Ti4AgZn in P4/mmm, (110) slab, 8.3 Å thick layer by SevenNet-l3i5 (machine-learned potential) → surface energy 1.28 J m⁻²
MgY2Al in P4/mmm, Zn(Al) defect, 1 of 8 replaced by PET-OMAD-S (machine-learned potential) → energy of substitution 0.33 eV